Calculated properties

Calculations on a (110)-oriented surface of B2 AlRu (t_film = 8.4 Å) with DFT (PBEsol) yield a specific surface energy of 2.53 J m⁻².
With SevenNet-0 (machine-learned potential), we obtain for the (0001) surface of C40 TaSi2 in P6222 (4.4 Å film) a specific surface energy of 1.71 J m⁻².
Calculations on a (001)-oriented surface of Al4Cu in I4/m, No. 87 (t_film = 3.9 Å) with DFT (PBEsol) yield a specific surface energy of 1.11 J m⁻².
Calculations on the (10-10) surface of Sn3SeTe2 in P-3m1 (11.3 Å film) with SevenNet-0 (machine-learned potential) yield a specific surface energy of 0.21 J m⁻².
Calculations on a (010)-oriented surface of AlMo3 in Immm, No. 71 (t_film = 6.6 Å) with EAM (force field) yield a specific surface energy of 1.69 J m⁻².
Calculations on the (100) surface of SrFe2O3 in Cmmm (3.8 Å film) with revPBE (remark: doubtful: it includes the strain energy of another functional's geometry) yield a specific surface energy of 0.52 J m⁻².
Calculations on a (100)-oriented surface of Ni3Pt2 in C2/m, No. 12 (t_film = 3.7 Å) with DFT (PBEsol) (remark: doubtful: it includes the strain energy of another functional's geometry) yield a specific surface energy of 2.84 J m⁻².
Calculations on a (010)-oriented surface of WP2 in Cmc2_1, No. 36 (t_film = 11.1 Å) with PW91 (remark: doubtful: it includes the strain energy of another functional's geometry) yield a specific surface energy of 1.41 J m⁻².
With PET-OMat-S (machine-learned potential), we obtain for a (001)-oriented surface of MnS2 in Fd-3m, No. 227 (t_film = 9.3 Å) a specific surface energy of 0.47 J m⁻².
With PET-OMAD-S (machine-learned potential), we obtain for a (110)-oriented surface of LiGe in I4_1/a, No. 88 (t_film = 10.5 Å) a specific surface energy of 0.53 J m⁻².
Calculations on a (001)-oriented surface of β-FeB in Pnma, No. 62 (t_film = 8.0 Å) with DFT (LDA) (remark: doubtful: it includes the strain energy of another functional's geometry) yield a specific surface energy of 3.51 J m⁻².
Calculations on a (11-20)-oriented surface of NiCoMn in P3m1, No. 156 (t_film = 4.9 Å) with MACE-MPA-0 (machine-learned potential) yield a specific surface energy of 2.33 J m⁻².
Calculations on the (010) surface of Ga2GeSiO7 in Cm (8.1 Å film) with PBE+D3(BJ) yield a specific surface energy of 1.51 J m⁻².
With DFT (PBE), we obtain for a (110)-oriented surface of FeCrV2 in P4/mmm, No. 123 (t_film = 4.0 Å) (remark: doubtful: it includes the strain energy of another functional's geometry) a specific surface energy of 2.81 J m⁻².
Calculations on a (100)-oriented surface of ordered Mg0.8Zn0.2O in C2/m, No. 12 (t_film = 12.9 Å) with DFT (PBEsol) yield a specific surface energy of 3.08 J m⁻².
With SCAN, we obtain for the (010) surface of Ga3AlAs4 in Cm (10.2 Å film) (remark: doubtful: it includes the strain energy of another functional's geometry) a specific surface energy of 0.66 J m⁻².
Calculations on the (10-10) surface of Fe2Ni in P-3m1 (10.1 Å film) with PW91 (remark: doubtful: it includes the strain energy of another functional's geometry) yield a specific surface energy of 2.37 J m⁻².
With DFT (r2SCAN), we obtain for a (110)-oriented surface of WTiGe2Si2 in F222, No. 22 (t_film = 6.2 Å) (remark: doubtful: it includes the strain energy of another functional's geometry) a specific surface energy of 1.97 J m⁻².
With DFT (PBEsol), we obtain for the (100) surface of LiMgAs in P4/nmm (5.9 Å film) a specific surface energy of 0.98 J m⁻².
With rigid-ion Morse (force field), we obtain for a (110)-oriented surface of zircon (ZrSiO4) (t_film = 7.0 Å) a specific surface energy of 2.28 J m⁻².
With DFT (PBE), we obtain for a (100)-oriented surface of Pb6S5Se in C2/m, No. 12 (t_film = 19.2 Å) a specific surface energy of 0.38 J m⁻².
With DFT (PBE), we obtain for a (010)-oriented surface of In3PAsSb in Imm2, No. 44 (t_film = 4.4 Å) (remark: doubtful: it includes the strain energy of another functional's geometry) a specific surface energy of 0.34 J m⁻².
With SevenNet-l3i5 (machine-learned potential), we obtain for a (11-20)-oriented surface of AlGaAg2O4 in P-3m1, No. 164 (t_film = 4.5 Å) a specific surface energy of 0.99 J m⁻².
Calculations on a (10-10)-oriented surface of IrMo in R-3m, No. 166 (t_film = 6.3 Å) with RPBE (remark: doubtful: it includes the strain energy of another functional's geometry) yield a specific surface energy of 2.44 J m⁻².